Relaxed structures from a DFT study of a Ga vacancy near the interface of SiO2 on the polar faces of Al0.25Ga0.75N

They can include metastable forms and reference structures, such as a clean host or a free molecule. Learned potentials proposed many of the starting structures, and made any amorphous part.

A periodic cell (Al20Ga58H6N75O73Si33, net moment 3 μB), relaxed in HSE06:
265
Lattice="11.4786 0 0 -0.4415 11.4701 0 0.8757 -0.6175 24.9292" pbc="T T T"
N 2.318 8.8 0.431
N 8.493 7.163 0.491
N 4.627 11.043 0.582
N 9.408 4.141 0.698
N 3.3 5.701 0.725
N 0.166 6.426 0.715
N 5.425 7.918 0.69
N 6.244 4.879 0.752
N 10.73 9.542 0.813
N 1.887 0.397 0.884
N 10.394 1.118 0.947
N 7.23 1.892 0.883
N 4.137 2.693 0.943
N 1.038 3.36 0.873
N 7.782 10.314 0.854
Ga 10.293 7.694 1.231
Ga 4.096 9.284 1.209
Al 1.04 10.039 1.176
Ga 3.74 0.839 1.264
Ga 8.033 5.392 1.254
Ga 1.925 7.013 1.269
Ga 7.222 8.501 1.306
Ga 6.79 0.074 1.353
Ga 9.027 2.374 1.426
Ga 2.784 3.958 1.432
Ga 11.164 4.673 1.355
Al 5.023 6.159 1.378
Al 9.488 10.846 1.441
Ga 5.91 3.158 1.508
Al 0.618 1.62 1.552
N 1.042 9.712 3.076
N 3.947 0.916 3.216
N 8.033 5.445 3.243
N 10.261 7.713 3.211
N 4.114 9.214 3.22
N 6.773 0.081 3.307
N 11.164 4.708 3.297
N 5.008 6.215 3.281
N 1.976 6.995 3.257
N 7.159 8.48 3.257
N 9.436 10.795 3.313
N 0.57 1.706 3.368
N 8.959 2.4 3.364
N 5.907 3.21 3.419
N 2.804 4.006 3.366
Ga 10.349 1.126 3.94
Ga 9.394 4.203 3.923
Al 6.324 4.977 3.921
Al 3.266 5.742 3.912
Ga 0.159 6.485 3.874
Ga 8.508 7.213 3.892
Al 5.433 7.977 3.865
Al 2.421 8.72 3.894
Ga 10.745 9.5 3.86
Ga 7.663 10.27 3.914
Ga 4.59 10.976 3.939
Ga 7.204 1.872 3.97
Ga 4.108 2.699 3.962
Ga 1.022 3.426 3.957
N 6.323 4.981 5.818
N 3.233 5.763 5.816
N 8.518 7.251 5.846
N 5.412 8.03 5.778
N 2.407 8.74 5.807
N 10.764 9.517 5.801
N 10.295 1.118 5.878
N 7.178 1.843 5.907
N 4.112 2.668 5.891
N 0.99 3.476 5.893
N 9.435 4.221 5.875
N 0.181 6.467 5.852
N 7.62 10.31 5.873
N 4.599 11.006 5.89
N 1.931 0.364 6.019
Ga 0.578 1.667 6.448
Al 1.923 6.981 6.422
Ga 1.042 10.009 6.428
Ga 9.425 10.79 6.448
Al 6.77 0.09 6.485
Ga 3.734 0.864 6.469
Ga 8.968 2.406 6.454
Ga 5.897 3.199 6.489
Ga 2.771 3.97 6.464
Al 11.174 4.714 6.453
Ga 8.077 5.47 6.515
Ga 5.01 6.252 6.502
Ga 10.295 7.748 6.455
Ga 7.172 8.511 6.495
Al 4.143 9.254 6.457
N 11.174 4.68 8.338
N 1.926 6.968 8.324
N 6.757 0.112 8.379
N 3.677 0.894 8.431
N 0.637 1.593 8.409
N 8.967 2.394 8.375
N 5.861 3.237 8.443
N 2.807 3.929 8.396
N 10.27 7.779 8.401
N 4.175 9.236 8.365
N 1.06 10.095 8.405
N 9.432 10.772 8.383
N 8.029 5.452 8.468
N 5.057 6.253 8.496
N 7.128 8.487 8.46
Al 4.114 2.689 8.94
Ga 0.111 6.472 8.935
Ga 2.378 8.767 8.909
Al 1.947 0.379 9.016
Ga 10.3 1.11 8.961
Ga 7.202 1.917 9.02
Ga 1.024 3.402 9.03
Ga 9.409 4.173 9.014
Ga 3.274 5.692 9.031
Ga 7.654 10.287 8.999
Ga 4.56 11.045 9.022
Al 6.316 4.959 9.136
Ga 8.508 7.245 9.101
Ga 10.769 9.543 9.067
Al 5.42 8.012 9.151
N 4.081 2.731 10.776
N 2.353 8.696 10.844
N 10.292 1.122 10.864
N 9.427 4.112 10.925
N 0.149 6.496 10.857
N 7.687 10.298 10.915
N 1.982 0.392 10.974
N 7.248 1.92 10.967
N 0.985 3.316 10.975
N 3.198 5.731 11.014
N 8.529 7.249 11.041
N 4.525 11.027 11.009
N 6.309 4.938 11.098
N 5.337 8.085 11.141
N 10.819 9.585 11.064
Al 1.869 6.961 11.167
Ga 6.788 0.12 11.515
Ga 3.788 1 11.468
Al 0.54 1.544 11.537
Al 9.017 2.375 11.541
Ga 11.191 4.68 11.515
Ga 1.166 10.057 11.545
Ga 9.426 10.839 11.531
Ga 5.816 3.087 11.578
Ga 2.74 3.898 11.645
Ga 8.156 5.413 11.661
Ga 10.325 7.745 11.732
Ga 7.213 8.548 11.679
Al 3.935 9.339 11.656
Ga 4.967 6.223 11.799
O 5.081 2.009 13.033
O 2.696 9.721 13.108
O 11.711 0.947 13.152
O 9.317 2.14 13.231
H 2.796 3.788 13.169
O 11.379 5.155 13.25
H 10.536 7.862 13.25
O 6.932 -0.066 13.282
O 8.694 5.263 13.375
O 7.525 8.926 13.445
O 4.972 6.06 13.626
O 9.079 11.049 13.712
Si 10.299 1.087 13.935
Si 7.497 10.418 14.028
Si 10.081 5.242 14.185
Si 5.209 2.284 14.643
O 3.275 7.699 14.666
Si 3.009 9.279 14.691
O 6.381 3.424 14.785
O 4.388 10.055 14.931
Si 4.141 6.357 14.972
O 3.735 2.716 15.151
O 10.169 4.004 15.213
O 3.003 5.225 15.243
O 10.091 6.55 15.175
O 10.637 1.461 15.468
O 5.617 1.024 15.553
O 6.925 10.486 15.551
O 1.161 3.232 15.682
Si 2.692 3.747 15.825
O 1.878 9.553 15.815
O 7.755 5.583 15.901
Si 5.382 10.928 15.855
Si 11.074 2.95 15.998
Si 7.126 4.071 16.078
O 5.052 6.564 16.338
Si 8.948 6.662 16.293
O 8.639 8.257 16.53
O 8.145 3.006 16.739
O 10.918 9.649 16.655
O 5.937 4.261 17.165
Si 0.968 9.389 17.163
O 2.969 3.788 17.394
Si 9.472 9.384 17.359
O 4.913 10.589 17.354
O 10.63 3.047 17.564
O 8.609 10.732 17.637
Si 5.593 5.756 17.672
O 9.467 6.17 17.746
O 1.08 7.932 17.911
Si 9.078 2.959 18.072
O 1.435 10.53 18.236
O 6.922 6.271 18.499
O 4.388 5.631 18.73
Si 3.131 4.606 18.753
Si 5.384 -0.451 18.91
O 8.89 1.581 18.87
Si 8.432 5.769 18.925
O 9.878 8.907 18.855
Si 8.48 0.034 18.966
O 1.83 5.539 18.982
O 4.499 0.895 19.123
O 8.59 4.157 19.063
O 6.909 -0.068 19.188
Si 1.383 7.064 19.275
Si 1.688 -0.378 19.759
O 3.398 3.427 19.813
O 4.451 9.731 19.783
O 2.106 1.171 19.956
O 2.607 7.813 20.011
Si 3.586 1.849 20.081
Si 9.959 9.836 20.189
O 11.197 10.86 20.183
O 8.909 6.486 20.285
O 11.577 6.89 20.268
O 8.669 10.784 20.273
Si 3.272 9.107 20.709
O 2.149 10.263 20.809
Si 10.187 7.119 21.055
O 10.044 8.711 21.325
O 4.325 1.875 21.514
O 5.798 -0.26 22.091
O 3.646 8.664 22.233
Si 5.246 1.147 22.599
O 10.098 6.457 22.562
O 5.371 4.196 23.231
O 1.586 7.28 23.237
O 6.15 8.62 23.163
O 11.479 4.276 23.294
O 6.431 1.934 23.375
O 10.224 1.906 23.399
O 8.789 4.084 23.397
O 2.771 4.679 23.355
O 7.406 6.246 23.401
O 1.562 0.837 23.48
O 4.681 6.602 23.544
Si 2.73 8.342 23.547
Ga 6.029 10.358 23.522
O 8.209 -0.574 23.583
O 8.736 8.323 23.584
O 10.338 10.345 23.638
O 4.14 0.621 23.747
Ga 7.028 3.706 23.731
Ga 1.209 5.547 23.691
Si 8.96 6.737 23.682
O 2.027 9.824 23.734
Si 10.219 3.448 23.812
Si 6.156 7.221 23.842
Ga 11.303 0.583 23.906
Si 4.217 5.064 23.854
Si 2.723 -0.075 24.049
Si 8.87 9.849 24.015
H 11.506 9.023 24.727
H 8.073 1.246 24.789
H 1.937 2.707 24.78
H 5.113 2.137 24.862

A periodic cell (Al20Ga58H6N75O73Si33, net moment 1 μB), relaxed in HSE06:
265
Lattice="11.4786 0 0 -0.4415 11.4701 0 0.8757 -0.6175 24.9292" pbc="T T T"
N 2.299 8.844 0.441
N 8.495 7.173 0.493
N 4.629 11.051 0.577
N 9.402 4.152 0.697
N 3.294 5.721 0.731
N 0.162 6.451 0.721
N 5.423 7.93 0.69
N 1.037 3.401 0.847
N 6.24 4.89 0.752
N 10.753 9.569 0.837
N 1.887 0.4 0.881
N 10.366 1.129 0.932
N 7.219 1.899 0.881
N 4.131 2.706 0.943
N 7.785 10.318 0.852
Ga 3.742 0.845 1.248
Ga 10.297 7.725 1.245
Ga 4.084 9.293 1.212
Ga 11.154 4.704 1.343
Ga 8.03 5.407 1.254
Ga 1.919 7.047 1.285
Ga 7.22 8.506 1.307
Ga 6.79 0.075 1.351
Al 0.603 1.646 1.41
Ga 9.01 2.388 1.412
Ga 2.786 3.981 1.427
Al 5.02 6.172 1.378
Al 1.051 10.05 1.359
Al 9.491 10.847 1.441
Ga 5.905 3.169 1.503
N 3.963 0.92 3.205
N 8.031 5.444 3.245
N 10.248 7.715 3.217
N 4.109 9.207 3.219
N 1.075 9.831 3.175
N 6.775 0.076 3.306
N 0.448 1.833 3.268
N 11.157 4.713 3.291
N 5.012 6.211 3.281
N 1.987 6.978 3.268
N 7.154 8.477 3.258
N 9.438 10.787 3.314
N 8.957 2.405 3.358
N 5.91 3.21 3.417
N 2.811 4.001 3.366
Ga 10.826 9.512 3.845
Ga 10.275 1.094 3.945
Ga 9.386 4.212 3.925
Al 6.325 4.979 3.921
Al 3.271 5.752 3.914
Ga 0.163 6.513 3.866
Ga 8.511 7.218 3.892
Al 5.423 7.979 3.863
Al 2.362 8.761 3.871
Ga 7.665 10.257 3.913
Ga 4.584 10.96 3.929
Ga 7.194 1.864 3.968
Ga 4.121 2.699 3.965
Ga 1.039 3.514 3.97
N 6.325 4.974 5.819
N 3.237 5.75 5.82
N 0.182 6.459 5.85
N 8.516 7.244 5.849
N 5.414 8.024 5.779
N 2.409 8.727 5.816
N 10.761 9.51 5.808
N 10.302 1.112 5.87
N 7.181 1.837 5.905
N 4.114 2.659 5.892
N 0.994 3.467 5.889
N 9.437 4.215 5.874
N 7.622 10.305 5.873
N 4.599 10.999 5.886
N 1.932 0.36 6.046
Al 1.927 6.978 6.418
Ga 1.044 9.988 6.418
Ga 9.43 10.771 6.448
Al 6.77 0.081 6.482
Ga 3.747 0.855 6.478
Ga 0.57 1.669 6.47
Ga 8.967 2.403 6.456
Ga 5.901 3.194 6.492
Ga 2.781 3.966 6.472
Al 11.173 4.715 6.455
Ga 8.077 5.467 6.516
Ga 5.012 6.248 6.503
Ga 10.295 7.745 6.451
Ga 7.171 8.504 6.494
Al 4.138 9.244 6.452
N 11.178 4.67 8.338
N 1.928 6.958 8.325
N 6.758 0.106 8.378
N 3.679 0.887 8.435
N 0.639 1.586 8.414
N 8.971 2.386 8.374
N 5.863 3.229 8.444
N 2.808 3.92 8.4
N 10.271 7.77 8.402
N 4.178 9.229 8.365
N 1.062 10.089 8.406
N 9.433 10.767 8.383
N 8.032 5.443 8.469
N 5.06 6.245 8.498
N 7.131 8.48 8.461
Al 4.117 2.681 8.945
Ga 0.113 6.467 8.934
Ga 2.379 8.76 8.905
Al 1.951 0.367 9.023
Ga 10.298 1.099 8.968
Ga 7.203 1.908 9.021
Ga 1.028 3.398 9.038
Ga 9.411 4.166 9.015
Ga 3.276 5.687 9.032
Ga 7.655 10.279 8.999
Ga 4.564 11.034 9.025
Al 6.319 4.952 9.138
Ga 8.511 7.239 9.101
Ga 10.772 9.536 9.064
Al 5.421 8.006 9.151
N 4.083 2.724 10.779
N 2.355 8.689 10.842
N 10.295 1.115 10.868
N 9.43 4.104 10.925
N 0.151 6.488 10.857
N 7.69 10.291 10.915
N 1.985 0.386 10.979
N 7.251 1.913 10.968
N 0.987 3.309 10.979
N 3.2 5.723 11.015
N 8.53 7.241 11.042
N 4.528 11.019 11.01
N 6.311 4.929 11.098
N 5.339 8.077 11.141
N 10.821 9.578 11.064
Al 1.871 6.954 11.165
Ga 6.791 0.112 11.516
Ga 3.794 0.993 11.477
Al 0.544 1.537 11.543
Al 9.02 2.368 11.544
Ga 11.193 4.673 11.517
Ga 1.168 10.049 11.542
Ga 9.428 10.83 11.534
Ga 5.819 3.079 11.58
Ga 2.744 3.892 11.648
Ga 8.158 5.406 11.661
Ga 10.328 7.737 11.731
Ga 7.215 8.541 11.68
Al 3.937 9.331 11.656
Ga 4.97 6.216 11.799
O 5.08 1.996 13.033
O 2.703 9.715 13.106
O 11.712 0.939 13.156
O 9.318 2.132 13.233
H 2.796 3.778 13.171
H 10.539 7.854 13.249
O 6.935 -0.071 13.284
O 11.381 5.147 13.251
O 8.696 5.251 13.374
O 7.525 8.919 13.445
O 4.976 6.048 13.625
O 9.081 11.041 13.713
Si 10.3 1.079 13.939
Si 7.497 10.41 14.03
Si 10.082 5.234 14.185
Si 5.209 2.272 14.644
O 3.278 7.689 14.659
Si 3.012 9.269 14.689
O 6.382 3.412 14.784
O 4.391 10.044 14.935
Si 4.143 6.348 14.97
O 3.735 2.707 15.148
O 10.17 3.996 15.214
O 3.003 5.216 15.239
O 10.09 6.544 15.172
O 10.637 1.453 15.471
O 5.615 1.014 15.557
O 6.926 10.478 15.553
O 1.162 3.224 15.682
Si 2.693 3.739 15.823
O 1.878 9.542 15.81
O 7.754 5.576 15.897
Si 5.382 10.918 15.861
Si 11.075 2.943 16
Si 7.126 4.063 16.076
O 5.052 6.556 16.336
Si 8.947 6.654 16.291
O 8.638 8.249 16.529
O 10.919 9.638 16.649
O 8.146 3.001 16.737
O 5.937 4.254 17.162
Si 0.968 9.383 17.159
O 2.974 3.781 17.39
Si 9.473 9.377 17.356
O 4.914 10.576 17.359
O 10.63 3.041 17.565
O 8.612 10.726 17.635
Si 5.593 5.749 17.671
O 9.467 6.162 17.742
O 1.084 7.93 17.914
Si 9.078 2.953 18.072
O 1.433 10.532 18.224
O 6.923 6.264 18.496
O 4.39 5.623 18.729
Si 3.131 4.599 18.75
Si 5.387 -0.466 18.917
O 8.888 1.575 18.869
Si 8.434 5.763 18.924
O 9.881 8.901 18.852
Si 8.482 0.027 18.965
O 1.83 5.532 18.976
O 4.501 0.881 19.126
O 8.59 4.151 19.063
O 6.912 -0.08 19.189
Si 1.388 7.057 19.276
Si 1.694 -0.385 19.75
O 3.396 3.418 19.807
O 4.462 9.716 19.793
O 2.109 1.163 19.959
O 2.616 7.799 20.013
Si 3.59 1.841 20.08
Si 9.964 9.83 20.186
O 11.203 10.854 20.178
O 8.913 6.481 20.282
O 11.581 6.883 20.269
O 8.675 10.78 20.271
Si 3.278 9.092 20.718
O 2.155 10.25 20.791
Si 10.19 7.115 21.054
O 10.048 8.706 21.321
O 4.332 1.88 21.509
O 5.792 -0.254 22.099
O 3.641 8.65 22.243
Si 5.247 1.157 22.602
O 10.097 6.455 22.561
O 5.353 4.19 23.246
O 6.161 8.625 23.154
O 11.482 4.291 23.307
O 1.559 7.316 23.253
O 6.439 1.943 23.372
O 10.214 1.926 23.384
O 8.786 4.102 23.398
O 2.761 4.707 23.359
O 7.406 6.251 23.404
O 1.552 0.884 23.548
O 4.69 6.607 23.548
Ga 6.031 10.36 23.521
O 8.211 -0.569 23.584
O 8.74 8.326 23.579
Si 2.699 8.386 23.561
O 2.011 9.871 23.648
O 10.337 10.349 23.622
Ga 7.022 3.721 23.729
Ga 1.202 5.581 23.697
Si 8.961 6.74 23.683
O 4.133 0.647 23.75
Si 10.216 3.466 23.808
Si 6.159 7.231 23.843
Ga 11.276 0.59 23.878
Si 4.21 5.081 23.86
Si 2.721 -0.067 24.047
Si 8.872 9.85 24.012
H 11.581 9.051 24.748
H 8.057 1.251 24.786
H 1.947 2.789 24.753
H 5.106 2.155 24.862

A periodic cell (Al20Ga58H6N75O73Si33, charge -1, net moment 2 μB), relaxed in HSE06:
265
Lattice="11.4786 0 0 -0.4415 11.4701 0 0.8757 -0.6175 24.9292" pbc="T T T"
N 2.287 8.837 0.43
N 8.483 7.177 0.496
N 4.612 11.048 0.578
N 9.39 4.151 0.696
N 6.229 4.886 0.75
N 3.28 5.714 0.722
N 0.149 6.441 0.717
N 5.412 7.926 0.685
N 10.733 9.566 0.825
N 7.769 10.32 0.847
N 1.86 0.395 0.875
N 10.375 1.127 0.948
N 7.212 1.898 0.881
N 4.115 2.703 0.947
N 1.019 3.37 0.872
Ga 10.289 7.723 1.246
Ga 4.067 9.289 1.205
Ga 6.774 0.078 1.35
Ga 3.709 0.842 1.25
Ga 8.019 5.403 1.254
Ga 1.904 7.041 1.282
Ga 7.206 8.51 1.307
Ga 9.009 2.381 1.425
Ga 2.761 3.972 1.432
Ga 11.148 4.686 1.355
Al 5.003 6.166 1.374
Al 1.031 10.046 1.353
Al 9.479 10.852 1.445
Ga 5.889 3.163 1.504
Al 0.603 1.626 1.572
N 3.941 0.915 3.201
N 8.004 5.444 3.24
N 10.223 7.717 3.214
N 4.089 9.2 3.211
N 1.053 9.78 3.151
N 6.748 0.076 3.303
N 11.135 4.731 3.294
N 4.99 6.209 3.277
N 1.974 6.963 3.263
N 7.131 8.48 3.253
N 9.417 10.797 3.314
N 0.544 1.733 3.375
N 8.925 2.406 3.361
N 5.879 3.209 3.417
N 2.783 4.001 3.367
Ga 10.804 9.522 3.823
Ga 10.337 1.133 3.913
Ga 4.08 2.694 3.949
Ga 0.986 3.44 3.938
Ga 9.372 4.208 3.909
Al 6.3 4.974 3.912
Al 3.245 5.737 3.907
Ga 0.142 6.509 3.853
Ga 8.488 7.217 3.876
Al 5.401 7.975 3.852
Al 2.34 8.742 3.853
Ga 7.652 10.268 3.897
Ga 4.557 10.957 3.916
Ga 7.177 1.868 3.957
N 6.296 4.974 5.813
N 3.213 5.753 5.818
N 0.157 6.467 5.845
N 8.484 7.244 5.837
N 5.386 8.021 5.77
N 2.384 8.723 5.807
N 10.729 9.513 5.795
N 10.261 1.12 5.863
N 7.147 1.84 5.899
N 4.085 2.661 5.885
N 0.966 3.485 5.886
N 9.408 4.221 5.867
N 7.587 10.305 5.861
N 4.569 10.997 5.878
N 1.906 0.361 6.044
Ga 0.543 1.674 6.403
Ga 8.938 2.406 6.432
Al 11.146 4.718 6.435
Al 1.9 6.976 6.405
Ga 10.265 7.745 6.42
Al 4.11 9.242 6.432
Ga 1.016 9.992 6.376
Ga 9.396 10.787 6.409
Al 6.74 0.084 6.46
Ga 3.716 0.858 6.453
Ga 5.869 3.194 6.477
Ga 2.746 3.965 6.452
Ga 8.049 5.466 6.5
Ga 4.984 6.247 6.492
Ga 7.144 8.506 6.474
N 11.143 4.677 8.327
N 1.9 6.958 8.322
N 6.723 0.108 8.359
N 3.649 0.889 8.427
N 0.597 1.599 8.378
N 8.933 2.395 8.359
N 5.83 3.231 8.438
N 2.782 3.922 8.393
N 10.229 7.762 8.375
N 7.097 8.48 8.446
N 4.147 9.223 8.35
N 1.022 10.082 8.386
N 9.387 10.776 8.353
N 7.997 5.443 8.458
N 5.03 6.244 8.494
Al 1.9 0.377 8.943
Ga 10.264 1.109 8.927
Al 4.088 2.685 8.933
Ga 0.079 6.47 8.911
Ga 2.35 8.76 8.88
Ga 7.172 1.909 9.003
Ga 0.995 3.402 9.004
Ga 9.378 4.17 8.999
Ga 3.248 5.686 9.024
Ga 10.709 9.531 8.996
Ga 7.615 10.282 8.972
Ga 4.536 11.026 8.994
Al 6.289 4.951 9.131
Ga 8.473 7.235 9.082
Al 5.392 8.004 9.138
N 10.257 1.12 10.836
N 4.054 2.71 10.784
N 11.595 6.496 10.837
N 2.314 8.704 10.838
N 1.917 0.382 10.906
N 7.224 1.91 10.95
N 9.4 4.109 10.915
N 7.64 10.294 10.891
N 0.961 3.317 10.954
N 3.17 5.728 11.018
N 8.493 7.235 11.026
N 10.735 9.569 10.996
N 4.492 11.008 10.987
N 6.285 4.927 11.096
N 5.312 8.074 11.125
Al 1.836 6.959 11.152
Ga 3.719 0.952 11.343
Ga 1.059 10.047 11.349
Ga 6.747 0.118 11.505
Al 0.502 1.552 11.495
Al 8.988 2.37 11.522
Ga 11.166 4.68 11.495
Ga 9.374 10.841 11.49
Ga 5.799 3.077 11.589
Ga 2.712 3.888 11.646
Ga 8.133 5.405 11.664
Ga 10.283 7.735 11.704
Ga 7.184 8.542 11.659
Al 3.915 9.319 11.679
Ga 4.948 6.219 11.793
O 11.708 0.974 13.118
O 5.175 2.075 13.071
O 9.302 2.147 13.214
H 2.77 3.764 13.17
O 11.384 5.162 13.227
H 10.512 7.876 13.218
O 2.885 9.595 13.166
O 6.911 -0.104 13.269
O 8.707 5.274 13.377
O 7.543 8.915 13.422
O 4.987 6.097 13.625
O 9.083 11.056 13.659
Si 10.299 1.097 13.903
Si 7.512 10.408 14.001
Si 10.099 5.246 14.179
Si 5.284 2.297 14.673
Si 3.107 9.246 14.76
O 6.428 3.457 14.859
O 3.341 7.671 14.88
Si 4.21 6.322 15.017
O 4.454 10.047 15.069
O 3.794 2.672 15.19
O 10.22 4.004 15.206
O 3.075 5.177 15.243
O 10.122 6.55 15.178
O 10.653 1.459 15.437
O 7.011 10.496 15.543
O 5.718 1.036 15.575
O 1.214 3.202 15.672
Si 2.746 3.711 15.836
O 1.899 9.567 15.805
Si 5.481 10.947 15.91
Si 11.122 2.936 15.978
O 7.828 5.555 15.963
Si 7.201 4.045 16.152
Si 9.008 6.656 16.324
O 5.163 6.466 16.36
O 8.679 8.247 16.562
O 10.936 9.669 16.681
O 8.232 2.967 16.769
Si 1 9.407 17.158
O 6.048 4.204 17.282
O 3.012 3.782 17.408
Si 9.497 9.385 17.395
O 5.087 10.634 17.433
O 10.712 3.027 17.554
Si 5.677 5.712 17.729
O 8.607 10.714 17.698
O 9.55 6.177 17.772
O 1.106 7.955 17.924
Si 9.174 2.938 18.097
O 1.479 10.556 18.217
O 7 6.253 18.548
Si 3.174 4.612 18.762
O 4.448 5.619 18.759
O 9.004 1.571 18.915
O 9.914 8.9 18.884
Si 5.468 -0.421 18.988
Si 8.537 0.04 19.04
O 1.882 5.561 18.962
Si 8.52 5.76 18.953
O 8.695 4.149 19.077
O 4.54 0.902 19.156
O 6.972 0.007 19.324
Si 1.435 7.082 19.279
Si 1.738 -0.366 19.744
O 3.422 3.438 19.828
O 4.526 9.738 19.822
O 2.134 1.187 19.944
O 2.669 7.831 19.995
Si 3.612 1.861 20.099
Si 10.024 9.827 20.218
O 11.251 10.86 20.17
O 8.988 6.479 20.311
O 11.646 6.882 20.292
O 8.733 10.771 20.331
Si 3.325 9.115 20.729
O 2.209 10.28 20.782
Si 10.26 7.114 21.09
O 10.138 8.707 21.35
O 4.332 1.893 21.535
O 5.768 -0.26 22.113
O 3.648 8.652 22.252
Si 5.235 1.152 22.628
O 10.131 6.462 22.595
O 6.165 8.62 23.149
O 5.35 4.18 23.242
O 1.559 7.308 23.239
O 11.476 4.281 23.3
O 2.759 4.71 23.339
O 6.436 1.932 23.385
O 10.214 1.917 23.393
O 8.778 4.087 23.386
O 7.417 6.257 23.398
O 1.549 0.876 23.486
O 4.698 6.595 23.535
Ga 6.014 10.352 23.535
O 8.192 -0.57 23.579
O 8.748 8.337 23.563
Si 2.687 8.387 23.562
O 2.002 9.872 23.636
O 10.323 10.37 23.621
Ga 7.018 3.711 23.738
Ga 1.196 5.57 23.702
Si 8.967 6.754 23.692
O 4.118 0.649 23.765
Si 10.209 3.457 23.812
Si 6.159 7.226 23.84
Ga 11.295 0.6 23.916
Si 4.206 5.073 23.855
Si 8.863 9.863 24.011
Si 2.695 -0.062 24.054
H 11.552 9.053 24.738
H 8.05 1.251 24.787
H 1.917 2.709 24.78
H 5.083 2.155 24.867
